Relaxed structures from a DFT study of C on As's site at the As core of the 90° Shockley partial in AlAs (F-43m)

They can include metastable forms and reference structures, such as a clean host or a free molecule. Learned potentials proposed many of the starting structures, and made any amorphous part.

The defect in the dipole's cell (Al288As287C, net moment 1 μB), relaxed in r2SCAN:
576
Lattice="19.6482 -19.728 0.0167 22.0094 19.728 -0.0284 0 0 16.0645" pbc="T T T"
Al 18.004 -12.74 0.008
As 10.991 -10.273 0.021
As 17.979 -10.273 0.006
Al 20.303 -9.45 0.005
As 20.344 -6.986 0.006
As 27.241 -6.996 0.001
Al 22.667 -6.16 0.003
Al 29.554 -6.204 0
Al 8.612 -6.135 0.015
As 8.52 -3.673 0.016
As 22.804 -3.696 0.001
Al 3.806 -2.868 0.006
Al 18.218 -2.869 0.002
As 18.575 -0.423 -0.003
Al 1.1 0.415 0.003
Al 7.931 0.422 0.05
As 35.471 2.797 -0.009
As 21.194 2.877 -0.004
Al 23.527 3.714 -0.006
Al 16.685 3.771 -0.001
As 30.652 6.109 0.039
As 16.746 6.212 0.007
As 23.635 6.172 0
Al 19.047 7.01 0.001
Al 25.967 6.985 0.005
Al 32.991 6.962 0.002
As 12.156 9.444 -0.011
As 19.062 9.459 0.006
As 26 9.45 0
Al 14.437 10.296 0.001
Al 21.363 10.285 -0.003
Al 28.328 10.272 0.011
As 14.384 12.746 0.012
As 21.318 12.744 -0.01
As 28.3 12.741 -0.007
Al 16.69 13.5 0.002
Al 23.624 13.565 -0.014
As 3.448 -0.417 0.058
Al 30.639 3.623 0.096
Al 13.991 0.628 0.228
As 32.485 -0.718 0.671
Al 11.631 0.622 1.394
As 34.766 -0.641 1.737
As 12.257 -3.584 1.865
As 28.856 -0.483 1.935
Al 24.38 0.425 1.935
As 10.97 2.948 1.923
As 16.976 -16.85 2.005
Al 19.288 -16.018 2.012
As 19.175 -13.56 2.013
As 26.067 -13.521 1.992
Al 14.477 -12.772 2.015
Al 21.486 -12.735 2.012
As 14.477 -10.286 2.012
As 21.456 -10.275 2.01
As 28.339 -10.271 1.998
Al 16.814 -9.452 2.016
Al 30.653 -9.507 2.009
Al 9.829 -9.411 2.033
Al 23.765 -9.445 2.009
As 30.648 -7.081 2.008
As 16.86 -6.98 2.021
As 23.8 -6.987 2.008
As 9.842 -6.915 2.022
Al 19.2 -6.16 2.015
Al 26.114 -6.181 2.003
Al 12.192 -6.073 1.955
As 5.025 -3.675 2.023
As 19.339 -3.695 2.02
As 26.247 -3.72 1.985
Al 35.133 -3.079 2.002
Al 21.684 -2.861 2.006
Al 28.575 -2.946 1.979
Al 14.7 -2.826 1.987
As 22.024 -0.409 1.988
Al 4.636 0.426 2.05
Al 17.531 0.425 2.027
Al 39.308 0.422 1.954
As 4.229 2.871 1.998
As 17.761 2.882 2.008
As 24.695 2.876 1.993
Al 34.198 3.56 2.002
Al 20.071 3.711 2.008
Al 27.065 3.673 2
Al 6.487 3.763 1.964
Al 13.236 3.818 1.977
As 27.142 6.144 2.009
As 34.151 6.065 1.996
As 13.294 6.249 2.005
As 20.175 6.168 2.01
Al 8.714 7.022 1.959
Al 15.597 7.027 2.007
Al 22.486 7.001 2.009
Al 29.489 6.952 2.05
As 29.515 9.441 2.021
As 15.593 9.473 2.009
As 22.519 9.462 2.007
Al 17.899 10.265 2.012
Al 24.837 10.287 2.007
As 17.857 12.713 2.011
As 24.807 12.752 1.998
Al 20.143 13.552 1.995
Al 27.128 13.586 2.003
As 19.998 16.01 1.959
Al 22.293 16.844 1.969
As 21.987 19.303 1.974
Al 32.947 -6.293 2.109
As 32.86 -3.867 2.141
Al 7.351 -2.804 2.057
As 15.24 -0.418 2.065
As 31.775 2.737 2.134
As 7.022 -0.351 2.175
Al 31.116 0.342 2.416
As 11.798 -0.395 3.705
Al 11.191 -2.776 3.932
As 38.112 -0.428 3.911
Al 27.72 0.403 3.895
Al 35.726 0.401 3.864
As 20.442 -16.854 4.019
Al 22.74 -16.022 4.024
As 15.678 -13.572 4.019
As 22.63 -13.566 4.02
Al 18.005 -12.743 4.019
Al 24.927 -12.738 4.015
As 10.994 -10.288 4.032
As 17.983 -10.279 4.019
As 24.887 -10.288 4.017
Al 20.306 -9.454 4.018
Al 27.191 -9.49 4.01
Al 13.318 -9.412 4.013
As 27.192 -7.053 4.016
As 20.351 -6.992 4.017
As 13.341 -6.917 3.994
Al 29.512 -6.344 4.018
Al 22.671 -6.161 4.014
Al 15.701 -6.126 4.026
Al 8.681 -6.023 4.033
As 29.504 -3.926 4.003
As 36.269 -3.778 4.044
As 15.807 -3.655 4.036
As 22.814 -3.702 4.006
As 8.708 -3.502 4.036
Al 3.779 -2.879 4.018
Al 18.196 -2.852 4.025
Al 25.143 -2.884 3.994
As 3.447 -0.424 4.015
As 25.412 -0.425 3.976
Al 1.119 0.42 3.992
Al 14.092 0.415 4.05
Al 20.919 0.424 4.025
As 28.218 2.83 4.03
As 35.451 2.847 3.999
As 14.324 2.88 3.968
As 21.206 2.878 4.014
As 7.57 3.015 3.996
Al 16.622 3.712 4.006
Al 23.54 3.709 4.006
Al 37.792 3.691 3.98
Al 9.867 3.802 3.955
As 9.858 6.24 3.962
As 16.713 6.171 4.015
As 23.647 6.174 4.013
Al 32.994 6.944 4.012
Al 12.155 7.032 4.01
Al 19.022 6.982 4.015
Al 25.979 6.995 4.014
As 19.046 9.436 4.016
As 12.148 9.462 4.018
As 26.021 9.469 4.012
Al 14.461 10.224 4.045
Al 21.348 10.273 4.013
Al 28.353 10.31 4.021
As 21.307 12.733 4.004
As 28.357 12.8 4.007
Al 16.716 13.497 4.032
Al 23.613 13.557 4.002
As 23.48 16.016 3.982
Al 18.863 16.844 3.976
As 18.566 -0.405 4.074
Al 30.634 3.593 4.135
As 30.654 6.084 4.074
As 14.441 12.654 4.091
Al 31.725 -3.064 4.204
Al 8.032 0.619 4.253
As 31.211 -0.645 4.771
Al 10.377 0.617 5.402
As 28.903 -0.626 5.773
As 34.817 -0.489 5.92
Al 39.295 0.415 5.928
As 10.979 2.946 5.941
As 16.957 -16.856 6.02
Al 19.276 -16.028 6.027
As 19.166 -13.567 6.031
As 26.065 -13.522 6.037
Al 14.514 -12.731 6.029
Al 21.479 -12.743 6.03
As 14.495 -10.257 6.018
As 21.447 -10.283 6.029
As 28.34 -10.271 6.02
Al 23.754 -9.456 6.023
Al 30.651 -9.494 6.047
Al 9.831 -9.418 6.04
Al 16.829 -9.442 6.026
As 16.874 -6.976 6.021
As 23.783 -7.002 6.026
As 9.842 -6.921 6.037
Al 19.212 -6.159 6.025
Al 26.097 -6.213 6.027
Al 12.189 -6.073 6.022
As 26.18 -3.761 6.023
As 4.997 -3.703 6.021
As 19.358 -3.698 6.021
As 12.249 -3.579 6.023
Al 28.494 -3.044 6.008
Al 35.119 -2.957 6.039
Al 21.706 -2.867 6.022
Al 7.316 -2.825 6.027
As 22.039 -0.416 6.027
Al 24.367 0.432 6.006
As 4.22 2.877 6.021
As 17.737 2.882 6.021
As 24.683 2.882 6.02
Al 13.265 3.747 5.981
Al 20.06 3.703 6.017
Al 27.04 3.693 6.018
Al 34.276 3.68 6.046
Al 6.489 3.761 6.031
As 34.198 6.149 6.022
As 13.288 6.193 6.005
As 20.166 6.163 6.024
As 27.135 6.159 6.028
Al 8.716 7.016 5.983
Al 15.591 6.991 6.033
Al 22.482 6.993 6.019
As 29.513 9.447 6.033
As 22.512 9.455 6.02
Al 17.904 10.243 6.029
Al 24.831 10.275 6.018
As 17.872 12.69 6.029
As 24.795 12.739 6.01
Al 20.152 13.553 6.014
Al 27.115 13.566 6.008
As 20.025 16.016 5.994
Al 22.314 16.852 5.995
As 22.003 19.313 5.968
As 30.642 -7.06 6.057
Al 32.944 -6.29 6.114
Al 14.665 -2.801 6.063
As 6.774 -0.415 6.103
Al 4.485 0.42 6.055
Al 17.383 0.433 6.072
Al 29.483 6.962 6.062
As 15.602 9.433 6.056
As 32.896 -3.853 6.188
As 14.994 -0.35 6.184
As 31.945 2.813 6.17
Al 32.599 0.429 6.478
As 10.227 -0.411 7.709
Al 10.841 -2.802 7.94
Al 27.971 0.404 7.921
Al 35.963 0.388 7.886
As 20.434 -16.856 8.038
Al 22.732 -16.022 8.042
As 15.681 -13.562 8.041
As 22.634 -13.561 8.039
Al 18.007 -12.736 8.041
Al 24.923 -12.698 8.032
As 17.982 -10.27 8.039
As 24.901 -10.25 8.033
Al 27.212 -9.45 8.029
Al 13.326 -9.436 8.031
Al 20.306 -9.448 8.038
As 13.369 -6.958 8.009
As 20.349 -6.984 8.038
As 27.237 -6.999 8.039
Al 15.721 -6.151 8.031
Al 22.673 -6.158 8.037
Al 8.61 -6.136 8.046
As 36.265 -3.8 8.032
As 8.517 -3.674 8.047
As 15.855 -3.691 8.028
As 22.823 -3.694 8.038
Al 3.799 -2.87 8.042
Al 18.221 -2.868 8.031
Al 25.158 -2.87 8.04
As 18.576 -0.421 8.028
As 25.578 -0.42 7.957
As 38.268 -0.439 7.969
Al 1.098 0.415 8.039
Al 20.903 0.426 8.016
As 28.249 2.848 8.007
As 35.473 2.824 8.042
As 7.629 2.885 8.012
As 21.195 2.878 8.027
As 14.392 3.027 8.019
Al 23.528 3.713 8.025
Al 37.797 3.701 8.016
Al 9.88 3.782 7.955
Al 16.683 3.776 8.035
As 9.855 6.22 7.986
As 16.742 6.218 8.049
As 23.635 6.172 8.03
Al 12.16 7 8.015
Al 19.045 7.01 8.036
Al 25.967 6.983 8.036
Al 32.992 6.956 8.036
As 12.154 9.433 8.027
As 25.999 9.449 8.031
As 19.059 9.46 8.044
Al 21.36 10.287 8.031
Al 28.328 10.27 8.04
As 21.315 12.747 8.028
As 28.298 12.739 8.023
Al 16.715 13.482 8.032
Al 23.622 13.567 8.021
As 23.494 16.027 8.013
Al 18.869 16.822 8.013
As 10.992 -10.278 8.053
Al 29.551 -6.218 8.068
As 29.619 -3.752 8.062
As 3.444 -0.418 8.094
Al 7.929 0.418 8.079
Al 30.646 3.605 8.139
As 30.657 6.095 8.072
Al 14.454 10.238 8.069
As 14.421 12.68 8.119
Al 31.937 -3.038 8.307
Al 13.988 0.629 8.263
As 32.489 -0.625 8.774
Al 11.631 0.622 9.422
As 34.788 -0.643 9.773
As 12.257 -3.583 9.895
As 16.978 -16.849 10.043
Al 19.289 -16.017 10.048
As 19.176 -13.559 10.046
As 26.069 -13.52 10.025
Al 21.487 -12.734 10.046
As 14.477 -10.285 10.045
As 21.457 -10.274 10.044
As 28.343 -10.267 10.033
Al 16.815 -9.452 10.048
Al 30.657 -9.501 10.048
Al 23.766 -9.444 10.046
As 23.802 -6.986 10.044
Al 19.2 -6.16 10.046
Al 26.116 -6.18 10.047
Al 12.192 -6.072 9.986
As 19.34 -3.695 10.049
Al 21.685 -2.861 10.036
Al 14.699 -2.825 10.017
As 28.876 -0.484 9.988
As 22.028 -0.409 10.018
Al 24.386 0.425 9.969
Al 39.312 0.424 10.002
As 4.23 2.872 10.03
As 10.97 2.948 9.957
As 17.761 2.882 10.04
As 24.696 2.877 10.024
Al 20.071 3.712 10.04
Al 27.066 3.672 10.036
Al 6.489 3.763 9.995
Al 13.236 3.818 10.011
As 27.143 6.144 10.04
As 34.151 6.067 10.036
As 13.294 6.249 10.043
As 20.175 6.169 10.043
Al 8.716 7.025 9.992
Al 22.487 7.001 10.04
As 29.515 9.442 10.049
As 22.519 9.463 10.039
Al 24.837 10.287 10.038
As 24.806 12.752 10.031
Al 20.142 13.553 10.039
Al 27.128 13.586 10.034
As 19.998 16.01 10.044
Al 22.294 16.844 10.024
As 21.99 19.303 10.014
Al 14.478 -12.771 10.051
Al 9.829 -9.411 10.064
As 30.654 -7.074 10.064
As 16.86 -6.979 10.052
As 9.842 -6.915 10.052
As 5.025 -3.675 10.056
As 26.253 -3.719 10.054
Al 35.133 -3.086 10.075
Al 28.582 -2.947 10.101
Al 7.351 -2.804 10.088
As 15.24 -0.417 10.097
Al 4.636 0.426 10.083
Al 17.531 0.425 10.059
Al 34.195 3.562 10.061
Al 15.597 7.028 10.06
Al 29.489 6.953 10.078
As 15.593 9.474 10.092
Al 17.899 10.266 10.054
As 17.856 12.715 10.057
Al 32.95 -6.275 10.187
As 7.022 -0.351 10.207
As 31.77 2.74 10.199
As 32.867 -3.849 10.393
Al 31.117 0.343 10.559
As 11.794 -0.394 11.737
As 38.099 -0.429 11.947
Al 27.725 0.401 11.943
Al 35.704 0.371 11.933
Al 24.931 -12.733 12.049
Al 27.199 -9.482 12.047
Al 13.318 -9.409 12.045
As 20.348 -6.993 12.049
As 13.341 -6.915 12.026
Al 22.667 -6.162 12.047
As 22.799 -3.702 12.042
Al 25.123 -2.881 12.039
Al 11.192 -2.776 11.964
As 25.412 -0.423 12.012
Al 1.122 0.421 12.03
As 35.45 2.829 12.047
As 14.325 2.88 12.001
As 21.206 2.877 12.044
As 7.574 3.02 12.028
Al 16.624 3.708 12.041
Al 23.54 3.71 12.036
Al 37.787 3.685 12.017
Al 9.87 3.81 11.987
As 9.863 6.25 11.996
As 23.648 6.174 12.043
Al 12.159 7.046 12.046
Al 25.98 6.996 12.045
Al 32.993 6.952 12.048
As 26.022 9.47 12.043
Al 21.351 10.272 12.047
As 21.309 12.731 12.042
As 28.359 12.801 12.037
Al 23.614 13.556 12.037
As 23.489 16.015 12.024
Al 18.805 16.84 12.049
As 20.447 -16.853 12.053
Al 22.745 -16.019 12.057
As 15.676 -13.576 12.053
As 22.634 -13.564 12.054
Al 18.003 -12.745 12.052
As 10.993 -10.282 12.065
As 17.982 -10.28 12.051
As 24.894 -10.284 12.051
Al 20.304 -9.455 12.051
As 27.199 -7.047 12.053
Al 29.517 -6.321 12.084
Al 15.701 -6.126 12.057
Al 8.683 -6.023 12.064
As 29.614 -3.912 12.089
As 15.806 -3.655 12.066
As 8.71 -3.502 12.067
Al 3.785 -2.877 12.054
Al 18.193 -2.853 12.054
As 3.451 -0.422 12.051
As 18.567 -0.407 12.103
Al 14.091 0.414 12.081
Al 20.918 0.425 12.054
As 28.215 2.832 12.067
As 30.649 6.104 12.109
As 16.718 6.165 12.056
Al 19.024 6.984 12.05
As 19.05 9.437 12.054
As 12.153 9.477 12.055
Al 14.447 10.293 12.112
Al 28.354 10.311 12.051
Al 16.689 13.518 12.065
As 36.196 -3.764 12.153
Al 30.625 3.619 12.178
As 14.402 12.731 12.205
Al 8.033 0.623 12.282
Al 31.888 -3.204 12.658
As 31.223 -0.714 12.897
Al 10.381 0.62 13.439
As 28.888 -0.648 13.82
As 34.746 -0.572 13.941
Al 28.485 -3.074 14.04
Al 24.358 0.437 14.036
Al 39.288 0.411 13.96
As 10.979 2.951 13.973
Al 20.062 3.701 14.049
Al 13.267 3.751 14.012
As 13.29 6.197 14.037
Al 8.731 7.044 14.016
As 24.799 12.738 14.042
Al 20.141 13.55 14.047
Al 27.119 13.566 14.04
As 20.021 16.012 14.027
Al 22.308 16.853 14.028
As 21.999 19.313 14
As 16.961 -16.859 14.052
Al 19.278 -16.028 14.059
As 19.166 -13.568 14.063
As 26.079 -13.507 14.069
Al 14.514 -12.729 14.061
Al 21.479 -12.744 14.062
As 14.494 -10.256 14.05
As 21.446 -10.284 14.061
As 28.373 -10.236 14.053
Al 23.754 -9.457 14.055
Al 9.83 -9.414 14.073
Al 16.828 -9.442 14.058
Al 30.686 -9.425 14.079
As 16.872 -6.977 14.053
As 23.777 -7.005 14.058
As 30.728 -6.983 14.087
As 9.842 -6.918 14.069
Al 19.209 -6.16 14.057
Al 26.089 -6.216 14.059
Al 12.19 -6.072 14.054
As 26.166 -3.768 14.054
As 5.006 -3.702 14.054
As 19.346 -3.699 14.052
As 12.25 -3.579 14.055
Al 34.737 -3.118 14.088
Al 21.69 -2.866 14.053
Al 7.323 -2.825 14.059
Al 14.666 -2.802 14.095
As 6.783 -0.413 14.135
As 22.032 -0.416 14.057
Al 4.494 0.427 14.087
Al 17.385 0.429 14.103
As 4.229 2.885 14.053
As 17.741 2.875 14.053
As 24.679 2.886 14.052
Al 27.036 3.698 14.052
Al 34.274 3.689 14.078
Al 6.497 3.773 14.063
As 20.17 6.161 14.056
As 27.133 6.163 14.06
As 34.199 6.156 14.055
Al 15.59 7 14.064
Al 22.485 6.991 14.051
Al 29.477 6.975 14.096
As 15.602 9.444 14.087
As 22.516 9.453 14.053
As 29.511 9.457 14.066
Al 17.902 10.257 14.062
Al 24.834 10.275 14.051
As 17.86 12.7 14.062
Al 32.94 -5.851 14.163
C 32.913 -3.853 14.221
As 14.994 -0.351 14.215
As 31.94 2.844 14.199
Al 32.591 0.47 14.527
As 10.228 -0.411 15.744
Al 32.111 -3.202 15.927
Al 35.923 0.342 15.882
Al 27.952 0.403 15.935
As 13.369 -6.958 16.042
As 36.194 -3.791 15.999
As 29.698 -3.746 16.045
Al 10.843 -2.802 15.974
As 25.56 -0.419 15.986
As 38.246 -0.44 15.993
Al 20.901 0.426 16.049
As 28.245 2.849 16.036
As 7.632 2.889 16.045
As 14.391 3.026 16.05
Al 37.79 3.69 16.041
Al 9.882 3.788 15.986
As 9.858 6.227 16.017
Al 12.162 7.009 16.043
As 23.503 16.026 16.036
Al 18.811 16.821 16.007
As 20.438 -16.855 16.068
Al 22.734 -16.02 16.074
As 15.678 -13.57 16.071
As 22.636 -13.559 16.07
Al 24.925 -12.695 16.063
As 24.906 -10.247 16.063
Al 13.326 -9.435 16.063
Al 27.218 -9.445 16.056
Al 15.72 -6.152 16.065
As 15.854 -3.691 16.062
Al 25.133 -2.868 16.057
